Simulation summary

## Ba7SrO8 (space group P-6m2)
HSE results
remark: doubtful: it includes the strain energy of another functional's geometry
excess enthalpy over a mechanical mixture of P63/mmc BaO and P63/mmc SrO: 10.75 meV per atom

## ordered Ba$_{0.25}$Sr$_{0.75}$O (space group P6$_{3}$/mmc)
r²SCAN results
remark: doubtful: two programs disagree under PBEsol
excess enthalpy over a mechanical mixture of P63/mmc BaO and P63/mmc SrO: 33.83 meV per atom